formula; method; shortest titanium-titanium distance [Å]
(10-16)[1-210] STGB in hcp Ti; r²SCAN; 2.61